Task: estimate the DFT (r2SCAN) result for MgAg2Au [F-43m].
Answer: interband imaginary permittivity ε″ at 0.5 eV 64, interband imaginary permittivity ε″ at 0.75 eV 48, interband imaginary permittivity ε″ at 1 eV 16, interband imaginary permittivity ε″ at 1.25 eV 7.3, interband imaginary permittivity ε″ at 1.5 eV 4.0 and interband imaginary permittivity ε″ at 2 eV 2.0